When solid C16H48O2Si8 (SMILES C[Si](C)(C)O[Si]1(C)[Si](C)(C)[Si](C)(C)[Si](C)(O[Si](C)(C)C)[Si](C)(C)[Si]1(C)C) (crystalline molecular solid, P21/c symmetry, primitive-cell Z = 2) is calculated with rev-vdW-DF2, the average Si–O bond length is 1.668 Å, the average Si–C bond length is 1.892 Å, the mean Si-Si bond length is 2.359 Å, the closest approach of carbon and hydrogen atoms in different molecules is 2.84 Å, the shortest intermolecular H···H distance is 2.29 Å and the shortest intermolecular C···C distance is 3.82 Å.